At the DFT-r2SCAN level, NaCuSn2F10·2H2O (space group P1, #1) shows a bulk modulus of 19 GPa.
At the r2SCAN+U level, GeMg4Ni2O8 (space group I4/mmm, #139) shows a bulk modulus of 163 GPa.
At the DFT-r2SCAN level, Ni3Pd13Te2 (space group P321, #150) shows a bulk modulus of 156 GPa.
At the r2SCAN+rVV10 level, orthorhombic magnesium germanium nitride (space group Pna2_1, #33) shows a bulk modulus of 165 GPa.